First-principles data

[r2SCAN+rVV10] fluorinated monoclinic HfO2(001), with 7.6 bridging F per nm², after adsorbing 3.8 HF per nm², 1.05 nm² cell (remark: the starting surface has a lower form): Bader charge state (average net charge) of newly added F attached to 1 Hf = -0.72 e, d_F-Hf (avg.), added F bound to 1 Hf = 1.938 Å